Crystal & Symmetry & Theory & VRH shear modulus G [GPa] & VRH Young's modulus [GPa] & Maximum zone-centre vibrational frequency of the computational cell [1/cm] & Formation energy referenced to the P3m1 phases of MgZnO₂ and CdZnO₂ [meV atom⁻¹] & Hill-averaged Poisson ratio & Polycrystalline longitudinal elastic wave velocity v_l [km s⁻¹] \\
\hline
MgCd₂Zn₃O₆ & R3 & SevenNet-0 (machine-learned potential) & 31.11 & 85.40 & 528.7 & -0.046 & 0.372 & 5.316 \\